Computed values

| Formula | System | Functional | Remark | Result |
|---|---|---|---|---|
| bare W(110) | reaction Hf(NMe2)4 → Hf(NMe2)3* + NMe2* (Hf(NMe2)4 = tetrakis(dimethylamido)hafnium) at a full inhibitor layer of aniline (bound by aniline → C6H6N* + ½ H2; 2.7 per nm²), less one molecule per cell,, 1.48 nm² cell, gas at 10 Pa | transition-state theory on rev-vdW-DF2//r²SCAN+rVV10 | not checked against measurements; from a constrained structure, not a true saddle; the product can fall back, so it assumes a further step that takes 1 s; with estimated vibrations | log10 of the net rate per site in s⁻¹, ignoring competing reactions (150 °C) -20.0; log10 of the net rate per site in s⁻¹, ignoring competing reactions (250 °C) -20.0; log10 of the net rate per site in s⁻¹, ignoring competing reactions (350 °C) -19.9 |
| Ru(chd)(CO)₃-dosed a-HfO₂, 6.7 OH/nm², i.e. Ru(chd)(CO)₃ → Ru(chd)(CO)₂* + CO | reaction Ru(chd)(CO)2* + H2 → Ru(chd)(CO)(H2)* + CO, A = 1.19 nm², P = 10 Pa | transition-state theory on optB88-vdW//r²SCAN+rVV10 | not checked against measurements; one patch of a glass that a learned potential made; with estimated vibrations | log10 of the rate constant of the reaction from the adsorbed state in s⁻¹ (250 °C) -2.2 |
| amorphous SiO2 with 4.1 OH per nm² | reaction O-[C3H9Si]* + AlH3(NMe3) → O-AlH2(NMe3)* + [C3H9Si]H (AlH3(NMe3) = trihydrido(trimethylamine)aluminium) at a full inhibitor layer of (dimethylamino)trimethylsilane (bound by SiMe3(NMe2) + H* → SiC3H9* + C2H7N; 2.8 per nm²), less one molecule per cell,, 1.45 nm² cell, gas at 10 Pa | transition-state theory on r²SCAN+rVV10 | not checked against measurements; from a constrained structure, not a true saddle; one patch of a glass that a learned potential made; the slab has a lower form; with estimated vibrations | log10 of the net rate per site in s⁻¹, ignoring competing reactions (150 °C) -5.8; log10 of the net rate per site in s⁻¹, ignoring competing reactions (250 °C) -4.9; log10 of the net rate per site in s⁻¹, ignoring competing reactions (350 °C) -4.3 |
| bare TiN(100) surface | reaction [C3H3N2]* + Ru(tmm)(CO)3 → [C3H3N2]Ru(tmm)(CO)2* + CO (Ru(tmm)(CO)3 = tricarbonyl(trimethylenemethane)ruthenium) at a full inhibitor layer of imidazole (bound by imidazole → C3H3N2* + ½ H2; 3.9 per nm²), A = 1.78 nm², P = 10 Pa | transition-state theory on optB88-vdW//r²SCAN+rVV10 | not checked against measurements; a higher saddle may lie on the way; from a constrained structure, not a true saddle; its electronic state is in doubt; other bonds change too; the top may be a constrained point on the way into the layer; with estimated vibrations | log10 of the net rate per site in s⁻¹, ignoring competing reactions (150 °C) -10.8; log10 of the net rate per site in s⁻¹, ignoring competing reactions (250 °C) -9.2; log10 of the net rate per site in s⁻¹, ignoring competing reactions (350 °C) -8.1 |
| bare Ru(0001) | reaction Si(NCO)4 → Si(NCO)3* + NCO*, 1.01 nm² cell, gas at 10 Pa | transition-state theory on rev-vdW-DF2//r²SCAN+rVV10 | this method missed its lab check on sticking probabilities; a lower path may exist | Arrhenius activation energy of the reaction from the adsorbed state (250 °C) 0.91 eV; log10 of the rate constant of the reaction from the adsorbed state in s⁻¹ (250 °C) 4.4; log10 of the reverse rate constant in s⁻¹ (250 °C) 5.4; log10 of the forward rate per site in s⁻¹, ignoring the reverse reaction (250 °C) 4.0 |
| clean Cu(111) | reaction C8H17S* → C8H17* + S* at a full inhibitor layer of 1-octanethiol (bound by OctSH → C8H17S* + ½ H2; 6.1 per nm²), 1.48 nm² periodic slab model | transition-state theory on rev-vdW-DF2//r²SCAN+rVV10 | r2SCAN+rVV10 missed its lab check on layers' densities and losses; the product can fall back, so it assumes a further step that takes 1 s; the products may lie far above their lowest places; with estimated vibrations | log10 of the net rate per site in s⁻¹, ignoring competing reactions (150 °C) -15.3 |